DFT results

At the r²SCAN level, LaPaO4 (I41/amd) shows a bulk elastic modulus of 191 GPa. At the r²SCAN+rVV10 level, Sn2TeSe (No. 160) shows a bulk elastic modulus of 39 GPa.